DFT results

| crystal | space group | system | theory | electronic DOS in a window of about ±0.2 eV centered on the Fermi energy [states/eV per atom] | mean carrier speed at the Fermi energy [10⁵ m/s] |
|---|---|---|---|---|---|
| tetragonal TiRu2Al | P4/mmm | +3% uniaxial strain along [001], other dimensions held | PBE+SOC | 0.619 | 3.780 |
| orthorhombic VPt2 | Immm | on the lattice of VNi2 | GGA-PBE | 0.495 | 6.080 |